First-principles data

Q: What does r2SCAN meta-GGA give for orthorhombic La2Ti2O7 (space group Cmc2_1, no. 36)?
A: The mass density is 5.78 g/cc, the energy above the convex hull of competing phases is 7 meV/atom and the cohesive energy Ec is 7.00 eV per atom.
As measured, La2Ti2O7 (monoclinic layered perovskite, P21) has a density of 5.78 g/cm³ (theoretical density from unit cell).

Q: What does r²SCAN+rVV10 give for W(N3)6 (space group P-3)?
A: The mass density is 2.68 g/cc, the energy above the convex hull of competing phases is 672 meV/atom and the cohesive energy Ec is 4.44 eV per atom.

Task: estimate the r²SCAN+rVV10 result for manganese zinc nitride (Mn7ZnN2) (space group P4/mmm, no. 123).
Answer: mass density 6.61 g/cc, energy above the convex hull of competing phases -37 meV/atom, cohesive energy Ec 3.94 eV per atom and D(EF) 0.25 per eV per atom

Task: estimate the r2SCAN meta-GGA result for Hf3ZrN4 (space group Cmmm).
Answer: mass density 12.10 g/cc, energy above the convex hull of competing phases 44 meV/atom, cohesive energy Ec 7.39 eV per atom and D(EF) 0.31 per eV per atom

Task: estimate the r2SCAN meta-GGA result for potassium platinum arsenide (K2PtAs2) (space group Cmcm, no. 63).
Answer: mass density 4.99 g/cc, energy above the convex hull of competing phases 6 meV/atom and cohesive energy Ec 3.25 eV per atom

Task: estimate the r²SCAN+U result for TiVO3 (space group R-3).
Answer: mass density 4.65 g/cc and energy above the convex hull of competing phases -29 meV/atom

Task: estimate the r2SCAN meta-GGA result for Li3Cu8 intermetallic (space group P-1, no. 2).
Answer: mass density 6.78 g/cc, energy above the convex hull of competing phases 24 meV/atom, cohesive energy Ec 3.27 eV per atom and D(EF) 0.27 per eV per atom

Q: What does r2SCAN meta-GGA give for U2Al (space group C2/m)?
A: The mass density is 13.51 g/cc, the energy above the convex hull of competing phases is 56 meV/atom, the cohesive energy Ec is 4.92 eV per atom and the D(EF) is 1.57 per eV per atom.